Computed values

Q: What does r2SCAN+rVV10, against HSE06's band edges give for Clᵢ in MgIn₂SnAs₄ [#121]?
A: The depth of the donor charge transition level from the CBM is 0.09 eV, the energy of the defect's acceptor level (E_VBM = 0) is 0.82 eV and the depth of the deepest CTL from the closest band edge is 0.09 eV.

Task: estimate the r2SCAN+rVV10 result for Ba₆AgO₂ [#148].
Answer: largest site-resolved magnetic moment 0.06 Bohr magnetons, magnetization 0.05 T and magnitude of the spin polarization at the Fermi level 53 %

Task: estimate the DFT-r2SCAN result for the (312) Ni₅Si₂ surface [#123] (NM calculation).
Answer: surface formation energy 2.2 J/m²

Task: estimate the DFT-PBEsol result for LiSmCu₂P₂ [#164].
Answer: f-electron excitation energy to the unoccupied bands in the Hubbard-I approximation 5.8 eV

Task: estimate the DFT-r2SCAN result for antimony dissolved at low concentration in CuAl2-type Cr₂B.
Answer: solution energy of Sb 3.05 eV, dissolution energy of antimony at saturation 3.35 eV and V(cell with one Sb solute) − V(pristine cell) 9.4 Å3

Q: What does DFT-r2SCAN give for the (202̄1) ThRhAl surface [#189]?
A: The surface formation energy is 1.4 J/m².

Task: estimate the r2SCAN+rVV10 result for the (123̄0) NaMo₃Te₃ surface [#176] (remark: perhaps lowered by a distortion).
Answer: surface formation energy 0.3 J/m²

Q: What does DFT-PBEsol give for the (100) surface of double perovskite Ba2MgWO6 [Fm-3m]?
A: The surface formation energy is 1.2 J/m².